1. LiAlGeSe4 [I-4]: HSEsol net moment 0.00 μB per atom